Simulation summary

| formula | symmetry | system | method | vacuum work function [eV] |
|---|---|---|---|---|
| Sc<sub>3</sub>PdAg<sub>2</sub> | P4/mmm | (110) slab, slab thickness = 9.4 Å | DFT (r2SCAN) | 3.54 |